Computed values

Formula & Symmetry & Case & Method & Remark & Result \\
\hline
Sc$_{2}$Ir & Fd$\bar{3}$m & r2SCAN structure & HSE06 & - & ρ₀λ product (constant mean free path approximation) 31.6 ×10⁻¹⁶ Ω m² \\
amorphous In-Ga-Zn oxide (In:Ga:Zn = 1:3:6) & - & O atom (bonded to 1 Ga and 3 Zn; 2.61 Å from the defect) at an O vacancy holding one H (charge -1; as H on metal; the missing O was bonded to 2 Ga and 1 Zn; nearest metals Ga at 1.8 Å, Zn at 2.0 Å, Ga at 2.4 Å, Zn at 2.5 Å and Zn at 3.1 Å) & r2SCAN & not checked against measurements; a learned potential made the glass; it may ionize in a larger cell; metals trap two of the electrons, and in HSE06 such forms are almost never as stable as charge +1; without the cell's charged background, about 0.2 eV higher per unit of positive charge; with the core hole its sign may differ & O 1s BE shift (initial state only) vs. mean O BE of the defect-free film 0.14 eV; O 1s binding energy shift in the initial-state approximation, relative to the same atom without the defect -0.05 eV \\
freestanding (112)-oriented tetragonal Hf$_{0.5}$Zr$_{0.5}$O$_{2}$ (P42/nmc) thin film with a thickness of 8 cation layers & - & indexed on a 3.6 × 3.6 × 5.2 Å cell, Hf and Zr in alternate planes, with 3 NH3 taken up on each face per 37 Å² cell & r²SCAN on r²SCAN+rVV10 geometries & not checked against measurements; it may have no barrier to the lower form; only metastable & surface energy per unit area (mean of both faces, relative to the crystal and free NH3 at 0 K) 0.44 J m⁻²; relative energy (references: bulk monoclinic P21/c and free NH$_{3}$, 0 K) 239.2 meV per cation \\
N-MoCl$_{4}$* on AlN(0001) (surface Al terminated by 75% NH$_{2}$ and 25% NH$_{3}$), formed by reaction of MoCl$_{5}$ with N-H* and elimination of HCl & - & H2 adsorbed, 1.00 nm² cell, gas at 10 Pa & transition-state theory on r²SCAN+rVV10 & not checked against measurements; the polar slab has an unscreened field; the precursor's own reaction is doubtful & log10 θ$_{mol}$,eq (fractional, non-reactive) at 250 °C -7.7 \\
gallium zinc oxide (amorphous, 1 Ga per 5 Zn) & - & metal with the most spin at an O vacancy holding one H (charge 0; with one electron trapped on metals) & HSE06 on r²SCAN geometries & not checked against measurements; a learned potential made the glass; this method's Ga and In couplings were 30 to 70% too small in two measured radicals; the isotropic part lacks core polarization; such forms are almost never the stable ones; some sites may ionize in a larger cell; some sites aren't minima in HSE06 & isotropic ⁶⁹Ga hyperfine coupling (mean over 6 sites where that is Ga) 1660 MHz; isotropic ⁶⁹Ga hyperfine coupling (lowest of 6 sites where that is Ga) 1118 MHz; isotropic ⁶⁹Ga hyperfine coupling (highest of 6 sites where that is Ga) 2228 MHz; scatter (1σ) of the isotropic ⁶⁹Ga hyperfine coupling (over 6 sites where that is Ga) 407 MHz \\
indium zinc oxide (amorphous, 1 In per 3 Zn) & - & O atom (bonded to 1 In and 3 Zn; 2.77 Å from the defect) at an O vacancy (charge 0; the missing O was bonded to 3 In and 1 Zn; nearest metals In at 2.0 Å, In at 2.0 Å, In at 2.7 Å, Zn at 2.7 Å and Zn at 2.9 Å) & r2SCAN & not checked against measurements; a learned potential made the glass; it may ionize in a larger cell; with the core hole its sign may differ & O 1s BE shift (initial state only) vs. mean O BE of the defect-free film 0.11 eV; O 1s binding energy shift in the initial-state approximation, relative to the same atom without the defect 0.09 eV \\
carbon–bismuth neutral-atom pair in isolation & - & lowest electronic state found, classical scattering by the repulsive part of the potential, Bi striking C at rest, by laboratory energy & scalar-relativistic r²SCAN & not checked against measurements & S$_{n}$ at 1840 eV 593 eV Å²; S$_{n}$ at 5520 eV 1040 eV Å²; S$_{n}$ at 18399 eV 1700 eV Å²; S$_{n}$ at 55197 eV 2360 eV Å² \\
dissociative electron attachment to gas-phase TiO yielding O⁻ and Ti & - & - & CCSD(T)//ωB97X-D3(BJ) & not checked against measurements; some of this molecule's thresholds have a large triples correction; a ground state's spin is unsure & thermochemical reaction threshold ΔE(0 K) 5.43 eV \\
gaseous SnMeCl3⁻ & - & doublet, anion of: trichloro(methyl)tin & ωB97X-D3(BJ) & - & charge on the Sn atom from Hirshfeld population analysis (HPA) 0.34 e; Hirshfeld charge of the methyl ligand -0.19 e; q$_{Hirshfeld}$ per Cl atom -0.38 e; Hirshfeld spin on Sn 0.47; Hirshfeld spin population of the methyl group 0.07; Hirshfeld spin population per Cl atom 0.15 \\
the reaction Al(CH3CH(CH3)O)(CH3)* → Al(CH3CH(CH3)O)* + CH3* on Al-terminated γ-TiAl(110) & - & - & optB88-vdW//rev-vdW-DF2 & this method puts whole depositions too far uphill & ΔE of reaction with adsorbates at infinite separation 0.91 eV \\
gaseous GaMe2(SiCl3) & - & name: dimethyl(trichlorosilyl)gallium & PBE0-D3(BJ)//ωB97X-D3(BJ) & not checked against measurements & VIE 9.14 eV; ionization energy (adiabatic) 8.32 eV; electron affinity (vertical) 0.53 eV; EA (adiabatic) 1.09 eV; anion VDE 1.92 eV \\
B2 adsorbed on Si-terminated PtSi(011) (axes b < a < c) & - & - & RPBE//rev-vdW-DF2 & the same calculation in rev-vdW-DF2 missed its lab check & E$_{form}$ using BH$_{3}$ gas and H$_{2}$ gas as references 0.48 eV \\
IGZO (InGaZnO$_{4}$) & P2/m & W$_{\mathrm{In}}$–V$_{\mathrm{Ga}}$ center, with its cations ordered, in its lowest form at each charge & HSE06 & the supercell may bias an open shell's anisotropy; not checked against measurements & Fermi level above E$_{V}$ at which the stable charge state changes between +2 and +1, for a hydrostatic volume change of -1.5% 0.654 eV; CTL (+2/+1) referenced to the valence band edge, +2% in-plane biaxial strain on (001) 0.543 eV; thermodynamic transition level ε(+2/+1) relative to the valence band maximum, uniaxial stress along [100] giving -1% strain 0.714 eV; thermodynamic transition level ε(+2/+1) relative to the valence band maximum, uniaxial stress along [100] giving +1% strain 0.674 eV \\
gaseous CdCl2 in the saturated vapor over solid CdCl2 & - & layered structure, space group R-3m, 1 formula unit per primitive cell & r²SCAN-D4//rev-vdW-DF2 & the same calculation in rev-vdW-DF2 missed its lab check on differences between like compounds; melting and decomposition are ignored & mole fraction in the saturated vapor at a total pressure of 1 Torr 0.99 \\
gaseous RuF3(NH2)⁻ & - & quartet, anion of: amidotrifluororuthenium & ωB97X-D3(BJ) & - & Hirshfeld spin density on the amido ligand 0.20 \\
C11b MoSi2(110) with a flat, clean surface & - & primitive surface cell & LAK + Boltzmann transport & the same calculation in r2SCAN missed its lab check on pure metals & surface diffuseness 1 − p (0 = fully specular) 0.000; current-direction-averaged slope of film resistivity versus inverse thickness per surface, thick-film limit 0.00 μΩ cm nm; dρ/d(1/t) per surface in the thick-film limit, J ∥ [1$\bar{1}$0] 0.00 μΩ cm nm; dρ/d(1/t) per surface in the thick-film limit, J ∥ [001] 0.00 μΩ cm nm; diffuse scattering fraction 1 - p before relaxation (0 for specular scattering) 0.000; fully diffuse value of one surface's contribution to (ρ − ρ$_{0}$)d in a thick film 105.72 μΩ cm nm \\
hexafluorobutadiene adsorbed on bare NiSi(010), in the setting Pnma, whose b is the shortest axis & - & coverage 0.89 per nm², intact & rev-vdW-DF2 & not checked against measurements; may include a relaxation of the slab itself; the thin slab distorts; the surface is metastable, as it has a lower form; at best metastable, as a reacted form is lower in r2SCAN+rVV10 & energy of adsorption, negative when adsorption is favorable -2.28 eV \\
initially unpassivated iridium (111) surface with iodine adsorbed to an areal density of 11.8 atoms/nm² & - & 0.76 nm² cell & r²SCAN+rVV10 & a rebuilt layer, which a real surface needn't reach & n$_{bb}$,broken per simulation cell 9 \\
SiO2 on Si0.75Ge0.25(001) strained to Si & - & Si dangling bond (backed by two Si and one Ge, a model of the Pb1 centre) near the interface, 1.0 Å into the Si0.75Ge0.25 from interface 1, total charge 0, reaction: Si• + H2 → Si-H + H & r²SCAN+rVV10 & one path at one site in one model; the same calculation in HSE06 missed its lab check & E$_{IS}$ − E(DB⁰) − E(H$_{2}$, gas) 0.02 eV; apparent reaction barrier measured from the isolated neutral dangling bond and gaseous H$_{2}$ 1.24 eV; energy of the final state with respect to the neutral dangling bond plus free H$_{2}$ 1.16 eV; E(separated products) − E(separated reactants) 1.31 eV \\
Ti(NH) adsorbed on the N/Ti-terminated TiN(100) surface & - & - & optB88-vdW//rev-vdW-DF2 & the same calculation in rev-vdW-DF2 missed its lab check & formation energy referenced to solid Ti and gas-phase NH$_{3}$ and H$_{2}$ 0.53 eV \\
bare C54-TiSi$_{2}$(001) slab & - & reaction MoCl5 → MoCl4* + Cl* at a full inhibitor layer of acetylacetone (enol) (bound by Hacac → C5H7O2* + H*; 2.6 per nm²), less one molecule per cell,, 1.57 nm² cell, gas at 10 Pa & transition-state theory on rev-vdW-DF2//r²SCAN+rVV10 & not checked against measurements; from a constrained structure, not a true saddle; other bonds change too; the inhibitors move aside, over an unknown barrier; the product can fall back, so it assumes a further step that takes 1 s; the slab has a lower form; with estimated vibrations & log₁₀ of the net reaction rate per surface site (s⁻¹) at 250 °C, side reactions ignored 4.1; log₁₀ of the net reaction rate per surface site (s⁻¹) at 400 °C, side reactions ignored 3.8; log₁₀ of the net reaction rate per surface site (s⁻¹) at 550 °C, side reactions ignored 3.6 \\
θ-Al2O3 & C2/m & Ge migration by the interstitial mechanism, path: the lowest for long-range travel along one line, charge 0 & r2SCAN & not checked against measurements & minimum eigenvalue of ΔP$_{ij}$ = P$_{ij}$(saddle) − ⟨P$_{ij}$(ground state)⟩, averaged over orientations, P being the elastic dipole tensor (positive for expansion) -8.2 eV; intermediate principal component of the activation elastic dipole, saddle point minus orientation-averaged ground state (positive if it expands the crystal) -5.5 eV; max. principal value of the migration dipole tensor, transition state minus orientational average of the ground state (> 0 for expansion) 6.2 eV \\
bare W(110) slab & - & tris(dimethylamino)(methyl)silane adsorbed, 1.13 nm² cell, gas at 10 Pa & transition-state theory on rev-vdW-DF2//r²SCAN+rVV10 & this method missed its lab check on desorption & log10 θ$_{mol}$,eq (fractional, non-reactive) at 250 °C -2.9 \\
zinc-blende indium phosphide & - & Ta$_{\mathrm{In}}$ defect & r²SCAN+rVV10 with HSE06 band edges & such peaks were too low in GaN & emission peak energy for radiative electron capture in charge state +2 0.71 eV \\
gaseous WCl5(NEtMe) & - & name: pentachloro(ethylmethylamido)tungsten & B2GP-PLYP-D3(BJ)//ωB97X-D3(BJ) & not checked against measurements; the ion is at best metastable & ionization energy (adiabatic) 8.75 eV \\
MoCp(CO) adsorbed on Mo(110) & - & - & rev-vdW-DF2 & close to its periodic image, so may depend on the cell's size & shortest Mo(adsorbate)–Mo(surface) bond length 2.44 Å; minimum adsorbate–surface C–Mo distance 2.14 Å; minimum adsorbate–surface O–Mo distance 2.09 Å; longest C-C bond length in the adsorbate 1.51 Å; longest intra-adsorbate Mo-C bond length 2.44 Å; internal C-O bond length of the adsorbate 1.32 Å \\
the gas-phase dissociation ZnH(NH2) → ZnH + NH2 & - & - & ωB97M-V//ωB97X-D3(BJ) & not checked against measurements & dissociation energy at 0 K 3.63 eV \\
the reaction SiHCl2* → SiCl2* + H* on Si-terminated NbSi2(10-12) & - & - & optB88-vdW//rev-vdW-DF2 & not checked against measurements & ΔE of reaction with adsorbates at infinite separation -0.19 eV \\
bare Cu(111) slab & - & reaction [C6H13S]* + HfCp(NMe2)3 → NMe2* + [C6H13S]Hf(C5H5)(NMe2)2 (HfCp(NMe2)3 = (cyclopentadienyl)tris(dimethylamido)hafnium) at a full inhibitor layer of hexanethiol (bound by HexSH → C6H13S* + ½ H2; 6.1 per nm²), less one molecule per cell,, 1.48 nm² cell, gas at 10 Pa & transition-state theory on rev-vdW-DF2//r²SCAN+rVV10 & not checked against measurements; a lower path may exist; a surface atom is drawn up, over an unknown barrier; an inhibitor lifts off the surface, over an unknown barrier; from a constrained structure, not a true saddle; with estimated vibrations & decadic logarithm of the rate coefficient in s⁻¹ for reaction out of the adsorbed state at 250 °C -43.1 \\
O vacancy in amorphous In–Ga–Zn–O with a cation ratio In:Ga:Zn of 4:2:3 & - & - & DD-PBE0 + transition-state theory with r²SCAN prefactors & a learned potential made the glass; not checked against measurements & standard deviation over samples of the activation energy of the defect's diffusivity at charge +2, 100 to 400 °C 0.22 eV \\
cubic yttrium oxide & Ia$\bar{3}$ & V$_{\mathrm{Y}}$ defect, charge +1, spin 1, on the Y site with 6 O at a mean 2.28 Å, about C1 symmetry, nucleus: O with 4 Y at 2.29 to 2.31 Å, 6.38 Å from the atom with the most spin, mean of 2 alike & PBEsol on HSE06 geometries & the state is in doubt & a$_{iso}$(¹⁷O) -1.33 MHz; ¹⁷O axial hyperfine parameter b with A∥ = a + 2b -2.45 MHz; ¹⁷O C$_{Q}$ 1.07 MHz; spin density integrated over the atom's Voronoi cell 0.030 electrons \\
gas-phase ion-pair formation e⁻ + SnH2Et → SnH2⁻ + C2H5⁺ + e⁻ & - & - & B2GP-PLYP-D3(BJ)//ωB97X-D3(BJ) & not checked against measurements & thermochemical reaction threshold ΔE(0 K) 8.50 eV \\